When C₁₀H₁₂S₄ in P1̄, triclinic is calculated with r²SCAN+rVV10, the mean Bader basin volume (C) is 9.7 Å³, the mean Bader basin volume (H) is 6.4 Å³ and the mean Bader basin volume (S) is 23.8 Å³.
When Mg13Ir3 in R-3c is calculated with r2SCAN meta-GGA, the mean Bader basin volume (Mg) is 8.6 Å³ and the mean Bader basin volume (Ir) is 66.6 Å³.
When Mg6PdIn3 in P21/m is calculated with r2SCAN meta-GGA, the mean Bader basin volume (Mg) is 8.1 Å³, the mean Bader basin volume (Pd) is 46.3 Å³ and the mean Bader basin volume (In) is 38.6 Å³.
We ran r²SCAN+rVV10 on InNpI₆ in C2, monoclinic and found that its mean Bader basin volume (In) is 17.8 Å³, its mean Bader basin volume (Np) is 23.2 Å³ and its mean Bader basin volume (I) is 49.1 Å³.
When CaY₂Te₃ in P3̄m1, trigonal is calculated with r²SCAN+rVV10, the mean Bader basin volume (Ca) is 14.6 Å³, the mean Bader basin volume (Y) is 17.4 Å³ and the mean Bader basin volume (Te) is 43.1 Å³.
When CrRhO₄ in P2₁/c, monoclinic is calculated with r²SCAN+U, the mean Bader basin volume (Cr) is 6.9 Å³, the mean Bader basin volume (Rh) is 10.6 Å³ and the mean Bader basin volume (O) is 10.6 Å³.
When Y₃Rh₄Ga₂ in C2/m, monoclinic is calculated with r2SCAN meta-GGA, the mean Bader basin volume (Y) is 15.8 Å³, the mean Bader basin volume (Rh) is 23.4 Å³ and the mean Bader basin volume (Ga) is 16.9 Å³.
When Zr₂O in P312, trigonal is calculated with r2SCAN meta-GGA, the mean Bader basin volume (Zr) is 18.9 Å³ and the mean Bader basin volume (O) is 10.4 Å³.
When Ta6RhPt in Pm-3 is calculated with r2SCAN meta-GGA, the mean Bader basin volume (Ta) is 15.5 Å³, the mean Bader basin volume (Rh) is 20.7 Å³ and the mean Bader basin volume (Pt) is 22.7 Å³.
We ran r2SCAN meta-GGA on Ta4AuC3 in P63/mmc and found that its mean Bader basin volume (Ta) is 11.9 Å³, its mean Bader basin volume (Au) is 22.1 Å³ and its mean Bader basin volume (C) is 11.3 Å³.
When ScPd₃Ge₂ in C2/m, monoclinic is calculated with r2SCAN meta-GGA, the mean Bader basin volume (Sc) is 12.1 Å³, the mean Bader basin volume (Pd) is 18.4 Å³ and the mean Bader basin volume (Ge) is 16.5 Å³.
We ran r2SCAN meta-GGA on SrAg₂Ta₂O₇ in Immm, orthorhombic and found that its mean Bader basin volume (Ag) is 19.0 Å³, its mean Bader basin volume (Sr) is 15.4 Å³, its mean Bader basin volume (Ta) is 9.1 Å³ and its mean Bader basin volume (O) is 13.6 Å³.
We ran r2SCAN meta-GGA on Zr₆CoIn₂ in P6̄2m, hexagonal and found that its mean Bader basin volume (Zr) is 18.9 Å³, its mean Bader basin volume (Co) is 21.9 Å³ and its mean Bader basin volume (In) is 29.4 Å³.
We ran r²SCAN+U on MnIn₂F₅ in Pbcn, orthorhombic and found that its mean Bader basin volume (Mn) is 10.3 Å³, its mean Bader basin volume (In) is 22.2 Å³ and its mean Bader basin volume (F) is 16.3 Å³.
When beta-BeO is calculated with r2SCAN meta-GGA, the mean Bader basin volume (Be) is 1.4 Å³ and the mean Bader basin volume (O) is 12.9 Å³.
When NaBaInTe3 in P21/m is calculated with r²SCAN+rVV10, the mean Bader basin volume (Na) is 10.8 Å³, the mean Bader basin volume (Ba) is 29.7 Å³, the mean Bader basin volume (In) is 24.1 Å³ and the mean Bader basin volume (Te) is 51.6 Å³.
We ran r2SCAN meta-GGA on SrAu2Ga3 in C2/m and found that its mean Bader basin volume (Sr) is 19.4 Å³, its mean Bader basin volume (Au) is 27.1 Å³ and its mean Bader basin volume (Ga) is 18.3 Å³.
When TaRhB3 in Cmcm is calculated with r2SCAN meta-GGA, the mean Bader basin volume (Ta) is 11.1 Å³, the mean Bader basin volume (Rh) is 13.1 Å³ and the mean Bader basin volume (B) is 7.5 Å³.
When CaZrRh in P4/nmm, tetragonal is calculated with r2SCAN meta-GGA, the mean Bader basin volume (Ca) is 17.0 Å³, the mean Bader basin volume (Zr) is 17.3 Å³ and the mean Bader basin volume (Rh) is 39.9 Å³.
When Ba₂Ag₄SnBi₃ in P4̄m2, tetragonal is calculated with r²SCAN+rVV10, the mean Bader basin volume (Ba) is 28.8 Å³, the mean Bader basin volume (Ag) is 23.9 Å³, the mean Bader basin volume (Sn) is 29.4 Å³ and the mean Bader basin volume (Bi) is 33.1 Å³.
We ran r2SCAN meta-GGA on Ba₆IrPt in R3̄, rhombohedral and found that its mean Bader basin volume (Ba) is 47.9 Å³, its mean Bader basin volume (Ir) is 51.8 Å³ and its mean Bader basin volume (Pt) is 51.1 Å³.
When Pt₅InGa in P4/mmm, tetragonal is calculated with r2SCAN meta-GGA, the mean Bader basin volume (Pt) is 18.4 Å³, the mean Bader basin volume (In) is 12.7 Å³ and the mean Bader basin volume (Ga) is 10.0 Å³.
When AgMgI₃ in P3̄1m, trigonal is calculated with r²SCAN+rVV10, the mean Bader basin volume (Ag) is 24.0 Å³, the mean Bader basin volume (Mg) is 6.6 Å³ and the mean Bader basin volume (I) is 45.8 Å³.
We ran r2SCAN meta-GGA on YIrPtGe₂ in P4/nmm, tetragonal and found that its mean Bader basin volume (Y) is 15.2 Å³, its mean Bader basin volume (Ir) is 20.9 Å³, its mean Bader basin volume (Pt) is 24.1 Å³ and its mean Bader basin volume (Ge) is 14.9 Å³.